Simulation summary

According to WC, Cs2Rb2AuBr3 in Cmmm (remark: doubtful: it includes the strain energy of another functional's geometry) has a mixing enthalpy with respect to Cmmm Cs$_4$AuBr$_3$ and Cmmm Rb$_4$AuBr$_3$ of 5.584 meV per atom.